Q: What does rev-vdW-DF2 give for MoCl₄/Mo(111) (remark: some starts fell apart, so it may be short-lived)?
A: The shortest Mo(adsorbate)–Mo(surface) bond length is 2.42 Å, the shortest Cl–Mo bond length between adsorbate and surface is 2.42 Å and the r_max(Mo–Cl), adsorbate-internal bonds is 2.65 Å.

Task: estimate the HSE06 hybrid DFT result for oxygen vacancy in 4:2:3 amorphous In-Ga-Zn oxide (In:Ga:Zn cation ratio) (168-atom sample no. 5) (remark: a learned potential made the glass; not checked against measurements).
Answer: activation energy for long-range migration out of the deepest trap site, charge +2 1.58 eV

Q: What does r2SCAN with HSE06 band edges give for a Cu atom occupying a Pb lattice site in tetragonal TiPbO₃ (with the pure elements as reservoirs) (remark: not checked against measurements)?
A: The formation energy for EF in the middle of the band gap is 1.81 eV and the preferred defect charge q with the electron chemical potential at mid-gap is 0.00 e.

Task: estimate the r2SCAN+rVV10 result for HexSH adsorbed on β-Si3N4(0001) with 6.0 NH2 and 6.0 NH per nm² (coverage 0.67 per nm², intact).
Answer: net charge of the adsorbed species by Bader partitioning -0.01 e and vacuum level shift ΔE_vac due to adsorption -0.10 eV

Task: estimate the rev-vdW-DF2//r2SCAN+rVV10 result for the reaction Br(g) → Br(surface) on initially bare TiN(100), after adsorbing 2.8 Br per nm² (0.71 nm² cell) (remark: not checked against measurements).
Answer: average reaction energy from zero to this coverage -3.32 eV

Q: What does r2SCAN+rVV10 give for CF₂(ads) on a-SiO₂, OH site density 4.1 /nm² (coverage 0.69 per nm², intact) (remark: one small patch, and a learned potential made the glass; the surface is metastable, as it has a lower form; at best metastable, as a reacted form is lower in r2SCAN+rVV10)?
A: The shortest non-bonded adsorbate C to surface H distance is 1.91 Å and the largest adsorption-induced change in C-F bond length is -0.015 Å.

Q: What does harmonic transition-state theory on rev-vdW-DF2 give for hydrogen transfer from adsorbed SiH₂N(C(CH₃)(NCH₃))(CH₃) to the Si-terminated (111) face of NiSi₂ (forming SiHN(C(CH₃)(NCH₃))(CH₃)* + H*) (remark: this method missed its lab check on barriers)?
A: The 200 °C forward rate constant, log10(k/s⁻¹) is 7.4, the 300 °C forward rate constant, log10(k/s⁻¹) is 8.3, the 400 °C forward rate constant, log10(k/s⁻¹) is 9.0 and the log10 of the reverse reaction rate per site in s⁻¹ at unit coverages and 300 °C is 8.2.

Task: estimate the B2GP-PLYP-D3(BJ)//ωB97X-D3(BJ) result for the gas-phase dissociation AuCl → Au + Cl (remark: not checked against measurements).
Answer: BDE(0 K) 2.84 eV

Q: What does transition-state theory on r2SCAN+rVV10 give for the reaction AlMe2(OiPr) → AlMe(OiPr)* + Me* (AlMe2(OiPr) = isopropoxodimethylaluminium) at a full inhibitor layer of acetylacetone (enol) (bound by Hacac → C5H7O2* + ½ H2; 2.5 per nm²), less one molecule per cell, on clean Ru(0001) (1.57 nm² cell, gas at 10 Pa) (remark: not checked against measurements; other bonds change too; with estimated vibrations)?
A: The base-10 logarithm of the reverse rate coefficient in s⁻¹ at 250 °C is -0.7.

Task: estimate the PBE0-D3(BJ) result for the gas-phase reaction GaH2(OH) → GaH(OH) + H (remark: not checked against measurements).
Answer: DH_298 (bond dissociation enthalpy) 316.8 kJ mol⁻¹ and ΔS_rxn at 298 K and 1 bar 116 J/(mol K)

Task: estimate the scalar-relativistic PBE0 result for a two-atom system of uncharged Fe and Ta in free space (lowest electronic state found, relative to the separate atoms) (remark: not checked against measurements).
Answer: interaction energy at a separation of 0.3 Å 10387.1 eV, interaction energy at a separation of 0.35 Å 6883.4 eV, interaction energy at a separation of 0.4 Å 4648.6 eV, interaction energy at a separation of 0.45 Å 3225.1 eV, interaction energy at a separation of 0.5 Å 2301.2 eV and interaction energy at a separation of 0.6 Å 1235.1 eV

Q: What does r2SCAN meta-GGA give for an In atom (bonded to 5 O and 1 H; to 6 O without the defect; 2.24 Å from the defect) at an O vacancy holding one H (charge +1; as H on metal; the missing O was bonded to 2 In and 2 Zn; nearest metals Zn at 1.8 Å, Zn at 1.9 Å, In at 2.2 Å, In at 2.6 Å and Ga at 3.4 Å) in amorphous In-Ga-Zn oxide (In:Ga:Zn = 2:1:2) (remark: such values missed their lab check, which had only other elements; a learned potential made the glass)?
A: The ¹¹⁵In NMR quadrupolar coupling parameter C_Q is -202 MHz and the EFG asymmetry parameter η is 0.79.

Task: estimate the a collision-limit estimate on CCSD(T)//PBE0-D3(BJ) result for the gas-phase reaction SiH3(NH2) → SiH3 + NH2 (remark: not checked against measurements).
Answer: upper bound on log10(k∞/s⁻¹) at 200 °C -29.1, upper bound on log10(k∞/s⁻¹) at 300 °C -20.9 and upper bound on log10(k∞/s⁻¹) at 400 °C -15.2

Task: estimate the PBE0-D3(BJ)/SMD//B3LYP-D4 with no outer waters result for the displacement of H₂O from [MoF₄(H₂O)₂]⁻ by F⁻ to form [MoF₅(H₂O)]²⁻ in water (remark: the same calculation in ωB97M-V/SMD missed its lab check; the method's mean absolute error on like measurements is 8.8 log units).
Answer: log K for binding at 25 °C 10.5

Q: What does r2SCAN ΔSCF give for a Ga atom (neighbours O at 1.81, 1.83 and 1.88 Å; H at 1.65 Å; nearest metal Ga at 3.11 Å; 1.65 Å from the defect) at an O vacancy holding one H (charge +1; as H on metal; the missing O was bonded to 3 In and 1 Ga; nearest metals Ga at 1.9 Å, In at 2.2 Å, In at 2.4 Å, In at 2.6 Å and Zn at 3.3 Å) in low-density non-crystalline InGaZnO₄ (mass density 5.53 g/cm³) (remark: not checked against measurements; a learned potential made the glass; includes a lasting rearrangement of the glass; without the cell's charged background, about 0.2 eV higher per unit of positive charge)?
A: The Ga 2p core-level binding energy shift relative to the Ga average in the defect-free film is -0.08 eV.

Task: estimate the RPBE//rev-vdW-DF2 result for N2 adsorbed on N-terminated ε-TaN(10-11) (remark: the same calculation in rev-vdW-DF2 missed its lab check on binding energies).
Answer: harmonic free energy of adsorption at 10 Pa and 200 °C 0.28 eV, harmonic free energy of adsorption at 10 Pa and 300 °C 0.53 eV and harmonic free energy of adsorption at 10 Pa and 400 °C 0.78 eV

Task: estimate the optB88-vdW//rev-vdW-DF2 result for IrF adsorbed on N-precovered Ir(211) with 3.7 N atoms per nm² (1.09 nm² cell) (remark: the same calculation in rev-vdW-DF2 missed its lab check on clean surfaces).
Answer: formation energy (reference species: Ir(s), HF(g), H₂(g)) -0.01 eV and adsorption energy relative to that on the clean surface (positive = destabilized) 0.30 eV

Q: What does ωB97M-V/SMD//B3LYP-D4 give for the fifth intermediate in the aqueous cleavage of the Si-N bond of SiF3-N(SiH3)2 (a cluster model of silicon nitride) by water (helped by F⁻) (3 further explicit waters, etchant at 1 mol/L, associative path; at this point: adduct)?
A: The Wiberg bond order (WBO) of the silicon–nitrogen bond to the leaving group is 0.54, the IAO partial charge of the central Si is 1.97 e, the intrinsic atomic orbital (IAO) charge of the departing nitrogen is -1.16 e and the WBI(Si–O, new bond) is 0.77.

Q: What does r2SCAN meta-GGA give for an interstitial Ir atom in monoclinic HfO₂ (No. 14) (net spin 2 μB at charge +5 and 1 μB at charge +4) (remark: an unsure charge correction; one charge would lose its carrier to a band; the host also self-traps holes; such barriers missed their lab check, and real ones can be far lower)?
A: The Eb,p (classical, CC diagram, q = +4 before capture) is 0.49 eV.

Q: What does DFT (PBEsol) give for monoclinic (P21/c) ZrO2 with La on 12.5% of the cation sites and compensating vacancies on 3.12% of the O sites, with the dopants filling adjacent cation planes in turn, normal to the polar phase's a axis (stress-free, Zr28La4O62 cell)?
A: The mean static relative permittivity at constant strain is 22.1, the smallest principal static relative permittivity, strain-clamped is 18.6, the middle eigenvalue of the static dielectric tensor at fixed strain is 23.1 and the highest principal static relative permittivity at constant strain is 24.5.

Q: What does optB88-vdW//rev-vdW-DF2 give for the surface reaction SiCl₃CH₃_ads → SiCl₂CH₃_ads + Cl_ads on single-crystal W(110) (remark: the same calculation in rev-vdW-DF2 missed its lab check)?
A: The activation energy from the adsorbed reactant is 0.23 eV and the saddle-point energy with respect to the gaseous reactant is -0.46 eV.

Q: What does HSE06 (partly with r2SCAN force constants) + T-matrix and Boltzmann transport give for a F atom occupying an As lattice site in zinc-blende GaAs (No. 216) (neutral, F relaxed off the site, like an interstitial beside a vacancy, 1e20 defects/cm³) (remark: the same calculation in r2SCAN missed its lab check)?
A: The average rate of phonon scattering by defects at 0.5 THz from bond-stiffness changes alone is 0.11 ns⁻¹, the average rate of phonon scattering by defects at 1 THz from bond-stiffness changes alone is 2.5 ns⁻¹, the average rate of phonon scattering by defects at 1.5 THz from bond-stiffness changes alone is 49 ns⁻¹, the average rate of phonon scattering by defects at 2 THz from bond-stiffness changes alone is 85 ns⁻¹, the average rate of phonon scattering by defects at 3 THz from bond-stiffness changes alone is 83 ns⁻¹ and the average rate of phonon scattering by defects at 4 THz from bond-stiffness changes alone is 120 ns⁻¹.

Task: estimate the DFT (PBEsol) result for Ti(0001) under 1.5% of biaxial compression (remark: the program warned about an electronic state).
Answer: mean d-band energy of surface-layer Ti relative to the Fermi energy 1.08 eV

Q: What does HSE06-D3//r2SCAN+rVV10 give for RuCpEt(CO)2 adsorbed on Si(100)-(2×1), with one OH and one H on each dimer, and every OH on the same side of the row (coverage 0.85 per nm², intact) (remark: not checked against measurements)?
A: The energy of adsorption, negative when adsorption is favorable is -0.72 eV.